Simulation summary

ab initio molecular dynamics (r²SCAN, at a learned potential's melting point) predicts that the Sr-Pt-Al compound Sr2Pt2Al (Immm, #71) (temperature: melting, phases: both) has an AIMD crystal volume at the calculated melting temperature of 25.04 A^3/atom.